Relaxed structures from a DFT study of interstitial H in amorphous In-W-Zn oxide (In:W:Zn = 3:1:2)

They can include metastable forms and reference structures, such as a clean host or a free molecule. Learned potentials proposed many of the starting structures, and made any amorphous part.

A periodic cell (HIn30O95W10Zn20, charge +1), relaxed in r2SCAN:
156
Lattice="12.6122 0 0 0 12.6122 0 0 0 12.6122" pbc="T T T"
Zn 12.21 6.264 0.033
O 8.566 8.915 0.019
Zn 8.381 2.165 0.081
O 9.973 11.869 0.216
O 0.074 0.045 0.285
O 1.112 7.511 0.272
O 6.027 10.914 0.43
Zn 4.213 10.091 0.521
O 7.566 3.825 0.756
O 2.404 4.407 0.94
Zn 2.708 6.424 0.9
O 10.32 6.969 0.904
O 0.925 10.286 0.903
In 8.22 10.798 0.88
In 8.926 5.437 1.016
W 1.844 12.46 1.004
Zn 5.891 0.303 1.162
O 2.205 1.553 1.244
In 10.959 0.988 1.252
O 5.106 2.243 1.277
In 11.474 10.603 1.295
O 3.397 11.499 1.569
O 7.078 6.399 1.687
O 3.974 8.642 1.82
O 8.938 1.431 1.99
O 12.328 5.64 2.01
Zn 1.054 8.574 2.031
O 12 2.576 2.155
Zn 3.426 2.71 2.303
In 6.198 3.853 2.357
O 9.622 9.932 2.353
O 9.967 4.362 2.535
Zn 10.337 8.052 2.464
O 7.315 12.089 2.512
O 2.271 6.968 2.805
O 1.349 12.194 2.842
O 11.216 12.162 2.783
W 11.866 4.205 2.894
O 4.334 4.293 3.148
O 11.995 8.902 3.052
O 7.168 8.856 3.209
O 9.081 6.845 3.423
O 6.676 2.072 3.452
O 5.278 6.982 3.505
W 7.277 7.084 3.533
W 3.81 8.056 3.509
W 8.184 1.099 3.603
O 1.073 4.056 3.593
O 2.097 9.347 3.81
In 3.026 11.268 3.753
O 4.854 12.148 3.829
In 6.31 10.714 3.851
O 3.223 1.708 4.007
O 7.043 5.033 4.004
Zn 8.888 4.379 4.223
In 10.185 10.446 4.313
In 12.569 12.573 4.327
O 4.527 9.503 4.354
O 9.203 2.369 4.486
In 1.571 5.868 4.535
O 9.053 12.255 4.545
O 11.423 4.573 4.685
In 1.738 2.591 5.037
In 4.934 1.135 5.142
In 4.593 4.727 5.125
O 3.322 6.927 5.13
In 0.421 9.145 5.054
O 12.444 1.768 5.24
O 7.05 0.598 5.314
O 11.959 10.86 5.267
O 0.144 7.117 5.44
O 7.268 7.285 5.425
O 9.944 8.533 5.404
O 1.917 11.999 5.515
Zn 10.784 2.763 5.575
In 10.717 6.594 5.615
O 6.877 10.573 5.819
O 2.449 4.397 5.878
O 9.267 5.215 5.956
O 5.136 2.926 6.079
In 8.164 8.973 6.443
W 8.246 12.293 6.507
O 9.341 10.836 6.612
In 7.418 5.502 6.824
O 5.28 5.618 6.864
O 4.252 12.521 6.857
O 2.275 1.78 7.029
O 1.985 8.598 7.017
O 9.291 0.932 7.077
In 3.749 7.224 7.231
W 2.283 12.54 7.245
O 10.745 2.941 7.423
H 2.182 9.506 7.395
O 5.036 8.808 7.536
O 12.26 9.158 7.528
In 5.453 10.821 7.59
O 0.431 12.506 7.726
O 7.55 3.668 7.844
O 1.813 6.286 7.792
O 11.616 6.439 7.777
In 2.009 4.161 7.947
O 7.057 12.274 7.914
Zn 12.103 1.666 8.043
W 0.442 7.599 8.04
O 2.693 10.87 8.024
In 5.611 3.195 8.066
Zn 11.328 4.586 8.273
O 7.47 9.475 8.32
Zn 9.07 2.639 8.507
O 7.804 6.517 8.592
Zn 12.135 10.867 8.581
O 0.298 3.477 8.76
O 3.774 3.763 8.884
In 6.292 7.857 9.003
O 2.51 0.466 9.307
O 4.315 6.913 9.317
Zn 8.906 10.187 9.377
O 10.492 11.19 9.434
O 10.061 4.167 9.742
O 0.684 7.928 9.737
O 5.487 1.899 9.769
Zn 3.507 1.966 9.805
O 5.232 11.225 9.785
O 11.602 1.15 9.926
O 8.584 1.402 9.906
Zn 8.865 5.642 9.949
O 9.449 8.427 10.044
In 6.81 0.3 10.062
In 3.138 11.13 10.116
O 0.838 10.839 10.214
Zn 4.176 5.217 10.276
In 0.75 0.305 10.688
O 2.221 5.071 10.739
In 9.907 0.046 10.772
O 7.971 11.287 10.826
In 11.506 3.106 10.874
Zn 3.97 7.906 10.973
O 6.024 8.315 11.042
O 5.862 4.726 11.094
O 10.995 6.624 11.132
Zn 6.381 10.201 11.189
O 0.944 2.287 11.325
O 3.135 9.522 11.5
O 3.436 2.811 11.562
In 0.883 9.232 11.629
O 8.397 6.343 11.718
W 9.92 8.018 11.699
In 5.582 2.839 11.88
W 1.861 3.814 11.944
O 2.539 12.273 11.893
O 0.014 4.403 12.126
O 11.3 9.209 12.147
O 6.821 1.111 12.162
O 10.234 2.045 12.207
In 6.314 6.511 12.239
O 4.219 6.58 12.365

A periodic cell (HIn30O95W10Zn20, charge +1), relaxed in HSE06:
156
Lattice="12.6122 0 0 0 12.6122 0 0 0 12.6122" pbc="T T T"
Zn 8.373 2.189 0.103
O 8.56 8.941 0.09
O 1.098 7.521 0.236
O 9.972 11.847 0.231
O 0.082 0.059 0.303
O 6.043 10.915 0.43
Zn 4.22 10.077 0.525
O 7.593 3.843 0.785
O 2.37 4.438 0.871
Zn 2.708 6.445 0.876
O 10.311 6.991 0.915
O 0.914 10.301 0.889
In 8.225 10.815 0.945
W 1.842 12.442 1.009
Zn 5.92 0.306 1.139
In 8.886 5.492 1.063
In 10.957 0.972 1.26
O 2.227 1.513 1.27
O 5.126 2.235 1.262
In 11.473 10.591 1.334
O 3.377 11.475 1.568
O 7 6.379 1.696
O 3.945 8.638 1.836
O 8.94 1.413 2.006
O 12.304 5.607 1.978
Zn 1.07 8.561 1.983
O 11.95 2.602 2.15
Zn 3.483 2.634 2.326
In 6.206 3.874 2.337
O 9.609 9.957 2.418
O 9.946 4.398 2.546
Zn 10.291 8.071 2.489
O 7.292 12.095 2.519
O 2.265 6.963 2.802
O 1.349 12.176 2.847
O 11.229 12.166 2.784
W 11.829 4.216 2.896
O 11.998 8.9 2.967
O 4.348 4.261 3.143
O 7.104 8.847 3.202
O 6.682 2.092 3.434
O 9.002 6.854 3.369
O 5.233 6.972 3.522
W 7.219 7.088 3.541
W 3.783 8.06 3.524
W 8.179 1.137 3.61
O 1.02 4.076 3.629
In 3.012 11.251 3.749
O 2.081 9.347 3.802
In 6.284 10.722 3.842
O 4.825 12.137 3.845
O 3.217 1.706 4.042
O 7.014 5.04 4.006
Zn 8.881 4.429 4.249
O 4.506 9.505 4.342
In 12.578 12.557 4.321
In 10.144 10.482 4.367
O 9.182 2.395 4.49
In 1.598 5.864 4.534
O 9.036 12.294 4.526
O 11.372 4.575 4.686
In 0.355 9.107 4.927
In 1.725 2.601 5.03
In 4.654 4.66 5.11
O 3.27 7.007 5.139
In 4.896 1.093 5.179
O 12.452 1.754 5.207
O 11.966 10.832 5.228
O 7.033 0.609 5.303
O 0.149 7.116 5.395
O 7.25 7.295 5.412
O 9.951 8.505 5.382
O 1.924 11.971 5.526
Zn 10.793 2.753 5.583
In 10.747 6.587 5.701
O 2.5 4.389 5.843
O 6.874 10.579 5.794
O 9.24 5.275 5.975
O 5.162 2.883 6.085
In 8.157 8.975 6.392
O 9.334 10.843 6.524
W 8.214 12.292 6.477
O 5.294 5.634 6.799
In 7.42 5.513 6.886
O 4.254 12.493 6.87
O 9.253 0.915 7.044
O 2.31 1.738 6.994
In 3.796 7.231 7.224
O 2.047 8.572 7.165
W 2.265 12.522 7.241
O 10.75 2.92 7.434
O 5.087 8.808 7.546
H 2.211 9.507 7.47
O 12.297 9.128 7.556
In 5.438 10.819 7.596
O 0.439 12.497 7.717
O 7.543 3.658 7.838
O 1.842 6.273 7.781
O 11.68 6.414 7.768
In 2.068 4.183 7.911
O 7.055 12.249 7.896
O 2.705 10.881 8.04
Zn 12.124 1.669 8.072
In 5.637 3.122 8.058
W 0.494 7.598 8.068
Zn 11.396 4.548 8.297
O 7.53 9.445 8.275
Zn 9.08 2.668 8.527
O 7.828 6.495 8.648
Zn 12.153 10.851 8.604
O 0.378 3.442 8.678
O 3.817 3.75 8.845
In 6.347 7.872 9.014
O 2.491 0.466 9.309
O 4.374 6.907 9.294
Zn 8.92 10.2 9.349
O 10.501 11.204 9.422
O 5.484 1.868 9.759
Zn 3.501 1.968 9.778
O 10.11 4.165 9.756
O 0.697 7.896 9.763
O 5.235 11.23 9.782
O 8.604 1.383 9.888
In 6.831 0.303 10.05
O 11.614 1.144 9.953
Zn 9.012 5.735 10.018
O 9.395 8.466 10.126
In 3.15 11.152 10.121
Zn 4.206 5.212 10.237
O 0.839 10.851 10.231
In 0.76 0.315 10.71
O 2.239 5.062 10.677
In 9.905 0.028 10.776
O 7.979 11.301 10.789
In 11.478 3.074 10.922
Zn 3.992 7.924 10.931
O 6.042 8.327 11.032
O 10.894 6.63 11.125
O 5.831 4.706 11.151
Zn 6.402 10.216 11.197
O 0.923 2.298 11.349
O 3.41 2.807 11.538
O 3.142 9.533 11.478
In 0.893 9.255 11.628
O 8.363 6.378 11.771
W 9.89 8.055 11.761
In 5.546 2.816 11.87
W 1.853 3.838 11.892
O 2.533 12.271 11.902
O 0.014 4.438 12.043
O 6.825 1.133 12.138
O 10.222 2.008 12.221
In 6.29 6.51 12.239
O 11.29 9.207 12.172
O 4.215 6.625 12.346
Zn 12.183 6.278 12.606

A periodic cell (In30O95W10Zn20), relaxed in r2SCAN:
155
Lattice="12.6122 0 0 0 12.6122 0 0 0 12.6122" pbc="T T T"
Zn 12.208 6.267 0.033
Zn 8.391 2.125 0.106
O 9.981 11.863 0.19
O 0.077 0.046 0.279
O 1.095 7.52 0.319
O 6.022 10.907 0.394
Zn 4.213 10.087 0.521
O 7.537 3.785 0.733
O 10.301 6.915 0.83
In 8.195 10.788 0.786
Zn 2.692 6.438 0.896
O 0.959 10.311 0.881
O 2.409 4.405 0.963
In 8.904 5.396 0.968
W 1.847 12.444 1.007
Zn 5.886 0.294 1.165
In 11.465 10.57 1.234
In 10.961 0.959 1.252
O 2.197 1.545 1.251
O 5.11 2.23 1.286
O 3.413 11.502 1.572
O 7.068 6.359 1.665
O 3.987 8.669 1.848
O 8.951 1.378 1.991
O 12.308 5.638 2.02
O 11.989 2.558 2.129
Zn 1.006 8.606 2.103
Zn 3.426 2.697 2.302
Zn 10.235 8.074 2.32
O 9.479 9.94 2.276
In 6.208 3.836 2.379
O 9.945 4.342 2.499
O 7.299 12.078 2.506
O 2.279 6.969 2.794
O 11.844 9.04 2.821
O 11.218 12.11 2.782
O 1.36 12.186 2.846
W 11.848 4.184 2.878
O 4.342 4.265 3.165
O 7.103 8.823 3.174
O 6.712 2.049 3.444
O 9.072 6.872 3.385
O 5.255 6.936 3.504
W 7.269 7.064 3.521
W 3.808 8.036 3.516
W 8.19 1.032 3.611
O 1.058 4.033 3.574
O 2.055 9.328 3.834
In 6.32 10.693 3.849
In 3.026 11.237 3.754
O 4.852 12.116 3.836
O 3.227 1.69 4.003
O 7.081 5.019 3.997
Zn 8.93 4.353 4.226
In 10.288 10.353 4.159
In 12.577 12.497 4.341
O 4.508 9.474 4.391
O 9.218 2.317 4.475
In 1.52 5.872 4.494
O 9.063 12.161 4.577
O 11.388 4.504 4.66
In 1.726 2.564 5.02
In 4.945 1.13 5.128
In 4.528 4.74 5.143
O 3.291 6.9 5.132
O 0.053 7.181 5.145
O 12.446 1.712 5.208
O 7.045 0.552 5.282
O 11.971 10.775 5.272
O 7.257 7.287 5.402
O 9.888 8.578 5.384
In 0.651 9.202 5.422
O 1.907 11.935 5.525
Zn 10.795 2.694 5.559
In 10.718 6.654 5.596
O 6.884 10.558 5.819
O 2.398 4.391 5.858
O 9.276 5.259 5.935
O 5.133 2.931 6.065
In 8.156 8.98 6.462
W 8.26 12.27 6.522
In 7.399 5.494 6.773
O 9.302 10.835 6.833
O 4.252 12.546 6.832
O 5.261 5.628 6.862
O 2.243 1.782 7.024
O 1.843 8.456 7.033
O 9.274 0.95 7.064
In 3.665 7.253 7.24
W 2.286 12.512 7.259
O 10.771 2.93 7.4
O 5.004 8.805 7.515
O 12.194 9.108 7.643
In 5.428 10.822 7.578
O 11.677 6.415 7.704
O 0.428 12.483 7.732
O 7.556 3.673 7.828
In 1.996 4.084 7.927
O 1.81 6.198 7.913
O 7.014 12.307 7.889
Zn 12.118 1.653 8.047
O 2.746 10.922 8.043
In 5.615 3.182 8.052
W 0.491 7.585 8.133
Zn 11.337 4.59 8.24
O 7.428 9.473 8.34
Zn 9.082 2.63 8.478
O 7.78 6.511 8.545
Zn 12.148 10.841 8.627
O 0.282 3.46 8.799
O 3.774 3.743 8.873
In 6.256 7.835 8.967
O 2.497 0.491 9.319
O 4.294 6.913 9.311
Zn 8.912 10.188 9.351
O 10.511 11.17 9.493
O 10.058 4.155 9.708
O 5.501 1.908 9.774
Zn 3.521 1.965 9.825
O 0.767 7.915 9.837
O 5.227 11.239 9.777
O 11.607 1.154 9.926
O 8.584 1.394 9.883
Zn 8.814 5.594 9.89
In 6.811 0.295 10.049
O 9.471 8.4 9.967
In 3.136 11.14 10.13
Zn 4.165 5.203 10.234
O 0.86 10.85 10.233
In 0.753 0.311 10.697
In 9.915 0.061 10.767
O 2.239 5.072 10.777
O 7.965 11.276 10.829
In 11.519 3.118 10.858
Zn 3.959 7.895 10.968
O 6.016 8.302 11.014
O 5.844 4.733 11.082
O 11.025 6.601 11.08
Zn 6.358 10.188 11.141
O 0.952 2.288 11.34
O 3.156 9.524 11.504
O 3.451 2.811 11.582
W 9.933 7.985 11.623
In 0.91 9.222 11.644
O 8.387 6.306 11.661
In 5.605 2.847 11.894
O 2.559 12.285 11.901
W 1.87 3.809 11.967
O 0.02 4.403 12.135
O 11.304 9.181 12.091
O 6.822 1.097 12.159
O 10.24 2.041 12.201
In 6.309 6.516 12.222
O 4.221 6.611 12.393
O 8.574 8.879 12.552

A periodic cell (HIn30O95W10Zn20, charge -1), relaxed in r2SCAN:
156
Lattice="12.6122 0 0 0 12.6122 0 0 0 12.6122" pbc="T T T"
Zn 12.214 6.292 0.012
Zn 8.384 2.061 0.184
O 1.167 7.476 0.221
O 0.125 0.086 0.296
O 9.908 11.803 0.254
O 6.029 10.862 0.438
Zn 4.215 10.012 0.545
O 7.528 3.743 0.682
O 10.326 6.853 0.734
O 0.944 10.307 0.808
In 8.9 5.371 0.9
Zn 2.795 6.431 0.869
O 2.382 4.409 0.968
In 8.205 10.639 0.968
W 1.876 12.399 1.062
Zn 5.939 0.24 1.164
In 10.961 0.903 1.262
O 5.151 2.192 1.307
In 11.456 10.489 1.283
O 2.306 1.471 1.409
O 7.074 6.341 1.561
O 3.387 11.394 1.622
O 3.825 8.508 1.733
Zn 1.194 8.591 1.911
O 8.941 1.368 2.036
O 11.985 2.592 1.963
O 12.303 5.598 2.021
Zn 3.453 2.743 2.332
Zn 10.411 7.925 2.316
In 6.257 3.788 2.387
O 9.93 4.311 2.41
O 9.602 9.799 2.374
O 7.351 12 2.557
O 11.215 12.061 2.698
O 2.307 6.843 2.774
O 12.043 8.849 2.758
W 11.842 4.134 2.852
O 1.326 12.127 2.898
O 7.075 8.841 2.97
O 4.38 4.345 3.068
O 9.082 6.906 3.327
O 5.252 6.946 3.422
W 7.277 7.118 3.42
O 6.689 1.986 3.519
W 3.794 7.975 3.498
O 1.006 3.939 3.617
W 8.217 1.015 3.668
O 2.059 9.309 3.742
In 2.99 11.187 3.829
O 7.121 5.024 3.888
O 4.774 12.171 3.864
In 6.312 10.738 3.986
Zn 8.938 4.343 4.135
O 4.555 9.491 4.214
O 3.417 2.163 4.315
In 9.846 10.234 4.402
In 12.425 12.357 4.351
O 9.126 2.369 4.52
In 1.59 5.78 4.481
O 11.262 4.383 4.621
O 9.317 12.367 4.667
In 0.294 8.943 4.825
O 12.541 6.911 4.876
O 12.275 1.661 4.969
In 1.56 2.495 5.145
In 4.426 4.224 5.119
O 3.19 7.08 5.125
O 7.035 0.243 5.204
In 5.024 1.077 5.241
O 7.186 7.328 5.243
O 11.763 10.61 5.187
O 7.816 10.323 5.353
O 9.988 8.393 5.595
O 1.88 12.147 5.551
Zn 10.714 2.618 5.656
In 10.708 6.417 5.659
O 2.4 4.363 5.897
O 9.153 5.127 5.919
O 5.68 2.847 6.114
H 5.12 11.23 6.114
In 7.264 5.486 6.603
W 8.349 12.224 6.573
O 5.157 5.432 6.712
In 8.265 8.689 6.724
O 1.274 8.601 6.779
O 3.791 0.828 6.995
O 9.221 1.062 7
In 3.69 6.998 7.238
O 9.381 10.897 7.206
W 2.177 0.01 7.338
O 1.464 2.047 7.252
O 10.791 3.058 7.474
O 4.858 8.648 7.55
O 11.691 6.427 7.652
In 5.362 10.672 7.73
O 1.805 6.275 7.788
O 7.007 12.341 7.805
O 0.341 12.431 7.793
In 1.83 4.199 8.048
O 7.796 6.964 7.96
O 2.869 11.062 7.965
Zn 12.249 1.879 8.143
In 5.59 3.256 8.13
W 0.377 7.768 8.109
O 11.783 9.073 8.215
O 7.51 4.039 8.29
O 7.239 9.638 8.33
Zn 9.121 2.656 8.493
Zn 11.152 4.773 8.483
Zn 12.057 10.938 8.708
O 3.696 3.749 8.857
In 6.234 7.846 8.962
O 0.127 3.773 9.124
O 4.403 6.741 9.332
Zn 8.891 10.303 9.318
O 2.401 0.545 9.391
O 1.134 8.029 9.723
O 10.522 11.206 9.736
O 8.537 1.422 9.846
O 5.467 1.922 9.792
O 5.168 11.261 9.8
Zn 3.471 2.006 9.873
O 9.89 4.13 9.864
O 9.352 8.479 9.927
In 6.775 0.313 10.001
O 11.623 1.229 9.956
Zn 8.082 4.897 10.069
In 3.088 11.163 10.166
O 0.895 10.885 10.251
Zn 4.192 5.105 10.375
O 7.908 11.325 10.745
In 0.698 0.316 10.778
O 2.179 5.128 10.755
In 9.846 0.127 10.856
In 11.475 3.153 10.89
O 6.127 4.695 10.944
Zn 3.892 7.841 10.877
O 11.146 6.725 10.957
O 5.99 8.334 10.998
Zn 6.388 10.213 11.181
O 1.084 2.286 11.402
O 8.397 6.264 11.533
W 9.908 7.95 11.515
O 3.184 9.489 11.482
O 3.56 3.016 11.562
In 0.872 9.186 11.557
In 5.663 2.84 11.917
W 1.827 3.873 11.96
O 2.6 12.297 11.959
O 11.273 9.151 12.082
O 6.831 1.062 12.152
O 10.213 1.966 12.203
O 12.596 4.409 12.162
O 4.259 6.419 12.22
In 6.353 6.59 12.186
O 8.58 8.834 12.553

A periodic cell (In30O95W10Zn20), relaxed in r2SCAN:
155
Lattice="12.6122 0 0 0 12.6122 0 0 0 12.6122" pbc="T T T"
Zn 8.403 2.112 0.12
O 1.188 7.508 0.196
O 9.942 11.817 0.24
O 0.143 0.069 0.28
O 6.087 10.922 0.395
Zn 4.231 10.182 0.547
O 7.521 3.791 0.616
O 10.344 6.91 0.725
In 8.941 5.397 0.836
Zn 2.784 6.433 0.803
O 1.009 10.317 0.846
O 2.428 4.424 0.949
Zn 5.959 0.29 1.041
In 8.246 10.67 0.984
W 1.882 12.443 1.073
In 10.965 0.932 1.227
O 5.151 2.248 1.245
O 2.216 1.536 1.346
In 11.505 10.527 1.304
O 7.141 6.373 1.514
O 3.928 8.63 1.708
O 3.524 11.571 1.74
O 11.994 2.624 1.919
Zn 1.193 8.58 1.929
O 8.922 1.368 1.977
O 12.33 5.648 1.986
Zn 3.457 2.723 2.296
In 6.24 3.839 2.337
Zn 10.458 7.958 2.318
O 9.952 4.344 2.365
O 9.639 9.835 2.387
O 7.305 12.035 2.551
O 2.317 6.917 2.716
O 11.215 12.116 2.701
W 11.868 4.173 2.8
O 12.083 8.889 2.81
O 7.11 8.858 2.902
O 1.34 12.129 2.896
O 4.37 4.271 3.135
O 5.285 6.898 3.285
O 9.118 6.928 3.326
W 7.311 7.134 3.374
W 3.866 7.999 3.403
O 6.707 2.055 3.452
W 8.228 1.08 3.637
O 1.035 3.972 3.552
O 7.125 5.059 3.847
O 2.171 9.329 3.791
In 6.342 10.695 3.913
In 3.013 11.273 3.873
O 3.293 1.759 4.05
Zn 8.959 4.406 4.084
O 4.678 9.362 4.261
In 12.438 12.415 4.344
In 1.602 5.8 4.419
In 9.891 10.278 4.415
O 9.18 2.413 4.46
O 11.309 4.467 4.57
O 4.79 11.895 4.612
O 9.305 12.406 4.698
O 12.333 1.727 4.929
In 0.413 9.023 4.897
In 1.663 2.503 5.042
O 3.351 6.889 5.048
O 0.015 6.992 4.969
O 7.041 0.385 5.123
In 5.034 1.282 5.134
In 4.537 4.727 5.116
O 7.184 7.354 5.195
O 11.814 10.657 5.193
O 7.792 10.375 5.346
Zn 10.79 2.73 5.584
In 10.737 6.501 5.636
O 9.965 8.455 5.594
O 1.88 12.133 5.599
O 2.474 4.341 5.81
O 9.204 5.172 5.873
O 5.59 3.076 6.006
W 8.272 12.292 6.509
In 7.347 5.541 6.617
In 8.221 8.741 6.689
O 1.579 8.558 6.812
O 3.827 0.964 6.947
O 5.247 5.635 6.853
O 8.967 1.176 7.044
O 1.51 2.049 7.185
In 3.581 7.26 7.168
O 9.326 11.026 7.219
W 2.265 0.087 7.317
O 10.82 3.031 7.424
O 4.956 8.792 7.353
O 11.696 6.462 7.649
O 6.745 12.296 7.601
O 1.811 6.261 7.758
In 5.357 10.733 7.845
O 0.452 12.46 7.834
In 1.877 4.181 7.941
O 11.966 9.154 7.915
O 3.149 11.161 7.935
O 7.846 7.028 7.965
Zn 12.29 1.888 8.11
In 5.599 3.361 8.056
W 0.444 7.745 8.061
O 7.549 4.088 8.266
O 7.252 9.672 8.346
Zn 11.211 4.758 8.423
Zn 9.141 2.697 8.482
Zn 12.133 10.942 8.662
O 3.719 3.824 8.835
In 6.213 7.868 8.886
O 0.187 3.766 9.055
O 4.306 6.965 9.264
Zn 8.954 10.341 9.266
O 2.46 0.578 9.397
O 5.515 2.005 9.71
O 1.014 8.014 9.724
O 10.617 11.195 9.712
O 8.573 1.421 9.806
Zn 3.528 2.061 9.817
O 9.94 4.15 9.815
O 11.641 1.242 9.92
O 9.456 8.541 9.898
O 5.231 11.334 9.9
In 6.792 0.372 9.981
Zn 8.151 4.992 9.997
O 0.968 10.907 10.235
In 3.143 11.235 10.185
Zn 4.185 5.263 10.253
In 0.719 0.341 10.744
O 7.973 11.385 10.67
In 9.884 0.122 10.814
O 2.237 5.153 10.768
In 11.524 3.169 10.859
O 6.088 4.799 10.859
Zn 3.964 7.953 10.932
O 6.039 8.363 10.94
O 11.157 6.75 10.956
Zn 6.515 10.219 11.174
O 1.065 2.304 11.377
O 3.555 2.972 11.55
O 8.431 6.301 11.486
W 9.957 8.009 11.502
O 3.206 9.573 11.509
In 0.915 9.237 11.573
In 5.677 2.936 11.85
W 1.876 3.872 11.941
O 2.667 12.296 12.015
O 6.834 1.143 12.08
O 0.027 4.436 12.129
In 6.393 6.629 12.146
O 11.321 9.195 12.092
O 10.233 1.987 12.163
O 4.292 6.497 12.213
O 8.592 8.893 12.507
Zn 12.241 6.313 12.584

A periodic cell (HIn30O95W10Zn20, charge +1), relaxed in r2SCAN:
156
Lattice="12.6122 0 0 0 12.6122 0 0 0 12.6122" pbc="T T T"
Zn 12.134 6.273 0.016
Zn 8.396 2.094 0.12
O 9.94 11.796 0.248
O 0.975 7.547 0.322
O 0.059 12.586 0.325
O 8.772 8.901 0.412
O 6.043 10.92 0.471
Zn 4.248 10.01 0.591
O 7.588 3.731 0.719
O 10.315 6.885 0.705
O 2.294 4.527 0.858
Zn 2.618 6.536 0.861
O 1.03 10.26 0.871
In 11.584 10.661 1.034
In 8.174 10.869 0.97
W 1.878 12.395 1.04
In 8.806 5.446 1.07
Zn 5.887 0.316 1.153
O 5.116 2.174 1.248
In 10.964 0.948 1.315
O 2.19 1.496 1.306
O 3.446 11.482 1.585
O 6.724 6.033 1.704
O 3.956 8.553 1.845
O 12.289 5.634 1.998
O 9.024 1.465 2.063
O 11.953 2.622 2.052
Zn 9.709 8.275 2.127
Zn 0.821 8.582 2.141
In 6.173 3.855 2.298
Zn 3.49 2.49 2.351
O 11.457 9.123 2.506
O 7.292 12.273 2.492
O 9.924 4.397 2.576
O 2.152 6.971 2.794
O 11.207 12.013 2.764
W 11.834 4.208 2.883
O 8.701 10.009 2.897
O 1.36 12.109 2.861
O 6.613 8.62 3.018
O 4.281 4.093 3.129
O 8.739 6.848 3.064
O 6.729 2.139 3.49
O 1.05 4.002 3.547
O 5.021 6.687 3.631
W 6.978 6.97 3.562
W 3.686 8.011 3.553
W 8.206 1.135 3.663
In 6.567 10.65 3.738
O 1.953 9.334 3.772
In 3.082 11.226 3.784
O 4.971 11.976 3.885
O 3.225 1.465 4.032
O 6.941 4.952 4.11
In 10.337 10.294 4.098
Zn 8.853 4.388 4.248
O 4.381 9.42 4.408
In 12.575 12.434 4.351
O 9.226 2.41 4.548
In 1.5 5.832 4.507
O 9.147 12.274 4.621
O 11.454 4.568 4.698
In 1.769 2.532 4.957
O 12.465 1.698 5.106
In 4.644 4.647 5.059
O 0.092 7.233 5.134
In 4.989 1.023 5.151
O 3.132 7.02 5.194
O 11.987 10.684 5.246
O 7.101 0.602 5.337
O 9.911 8.485 5.34
O 7.185 7.314 5.378
Zn 10.873 2.748 5.545
In 0.77 9.214 5.534
O 1.903 11.819 5.556
In 10.813 6.619 5.662
O 2.463 4.362 5.799
O 6.945 10.546 5.759
O 9.254 5.337 5.89
O 5.076 2.849 6.066
In 8.195 8.959 6.364
W 8.386 12.28 6.497
In 7.442 5.488 6.841
O 5.303 5.62 6.779
O 9.298 10.766 6.916
O 4.233 12.492 6.875
O 2.229 1.757 6.983
O 9.436 0.877 7.133
O 1.901 8.449 7.138
In 3.799 7.128 7.25
W 2.268 12.5 7.258
O 10.801 2.951 7.392
O 4.441 9.164 7.371
H 3.545 9.558 7.448
In 5.595 10.873 7.57
O 11.802 6.345 7.723
O 0.403 12.477 7.711
O 7.562 3.614 7.763
O 12.231 9.053 7.751
In 2.042 4.047 7.86
O 1.944 6.177 7.949
O 7.1 12.344 7.862
Zn 12.114 1.631 8.049
In 5.629 3.123 8.021
O 2.616 10.919 8.116
W 0.576 7.547 8.191
O 7.256 9.378 8.212
Zn 11.445 4.535 8.307
Zn 9.116 2.654 8.473
O 8.056 6.426 8.596
Zn 12.169 10.837 8.68
O 0.375 3.375 8.779
O 3.824 3.787 8.836
Zn 8.832 10.262 9.217
O 2.487 0.525 9.319
O 4.649 7.002 9.253
In 6.759 7.745 9.406
O 10.495 11.098 9.51
O 10.125 4.086 9.735
O 5.473 1.9 9.762
Zn 3.493 2.025 9.792
O 5.255 11.265 9.768
O 11.618 1.097 9.925
O 8.617 1.412 9.864
O 0.855 7.831 9.906
In 6.836 0.344 10.017
Zn 9.073 5.625 10.084
In 3.173 11.2 10.147
Zn 4.16 5.277 10.203
O 8.846 8.568 10.294
O 0.86 10.865 10.275
O 2.227 5.08 10.645
In 0.776 0.336 10.726
O 7.959 11.304 10.737
In 9.899 0.024 10.758
O 10.774 6.719 10.831
In 11.487 3.023 10.92
Zn 4.055 7.987 10.854
O 5.782 4.711 11.108
O 6.045 8.379 11.24
Zn 6.35 10.301 11.205
O 0.866 2.289 11.48
O 3.211 9.555 11.492
O 3.389 2.834 11.564
In 0.997 9.206 11.617
W 9.872 8.052 11.68
O 8.248 6.352 11.761
In 5.573 2.81 11.859
W 1.828 3.876 11.889
O 11.285 9.211 11.905
O 2.562 12.304 11.916
O 12.569 4.512 11.968
O 6.829 1.086 12.123
O 10.229 1.885 12.194
O 4.072 6.622 12.232
In 6.15 6.429 12.321
